Calculations on the band of the O-H stretch of hydrogen-bonded OH bonded to Si (the lower in wavenumber of 2 such; one mode per cell) at the reacting site before the step O-H* + O-SiCl3* → (O)2SiCl2* + HCl (earlier: SiCl4 binds at O-H and loses Cl as HCl) on amorphous SiO2 with 4.1 OH per nm² (1.5 nm² cell) with r2SCAN+rVV10 (remark: such values missed their lab check in r2SCAN+rVV10; one small patch, and a learned potential made the glass; rough for a hydrogen-bonded group) yield an anharmonic wavenumber (Morse estimate) of 3249 cm-1. Calculations on the band of the symmetric N-H stretch of weakly hydrogen-bonded NH2 bonded to Si (one mode per cell) on amorphous Si3N4 with 4.3 NH2 and 4.3 NH per nm² (1.2 nm² cell) with r2SCAN+rVV10 (remark: such values missed their lab check in r2SCAN+rVV10; one small patch, and a learned potential made the glass; rough for a hydrogen-bonded group) yield an anharmonic wavenumber (Morse estimate) of 3283 cm-1.